Computed values

* Pt5YMg4 (P4/mmm), (1 1 0) surface plane, d_slab = 9.4 Å: DFT-HSE06 vacuum work function 4.01 eV
* eta-AuSn4 (Ccce), (001) surface, 13.0 Å film: DFT-PBEsol vacuum work function 4.25 eV